Zr₂CuGa₅ (I4/mmm) by DFT-r2SCAN -> net magnetic moment μ 0.0 μB/atom
Tl3PO4 (Imm2) by DFT-r2SCAN -> net magnetic moment μ 0.0 μB/atom
LiPbP₃O₉ (P-1) by DFT-HSE06 -> net magnetic moment μ 0.0 μB/atom
Ni₆SnTe₂ (I4mm) by DFT-r2SCAN (remark: the magnetic order is undecided) -> net magnetic moment μ 0.0 μB/atom